Calculated properties

formula; space group; case; functional; energy of the cheapest swap of In and Te [eV]
In₂SnTe (indium tin telluride); I-42d, no. 122; elements: In and Te; r²SCAN+rVV10; 1.82